DFT results

the product complex of the gas-phase ligand exchange Pt(acac)2 + AlI3 → Pt(acac)I + Al(acac)I2 (singlet; acac: acetylacetonate) was studied in ωB97X-D3(BJ), where its separation of the aluminum and oxygen atoms between which the reaction forms a bond equals 1.78 Å and its Mayer bond index of the Al-O bond that the reaction creates equals 1.73.

Within ωB97X-D3(BJ), the gas-phase reaction Al(OH)Cl2 + H2O → Al(OH)2Cl + HCl is found to have a d(Al–O) of the new bond in the first product of 1.68 Å, a first-product Mayer bond order for the newly created Al–O bond of 1.26, a charge on Al in the first product from Hirshfeld population analysis of 0.67 e, a length of the newly formed H–Cl bond in the second product of 1.28 Å and a second-product Mayer bond order for the newly created H–Cl bond of 0.99.